DFT results

The (001) face of MoPt2-type VNi2 (15.0 Å film) was studied in PBEsol, where its vacuum work function equals 4.99 eV.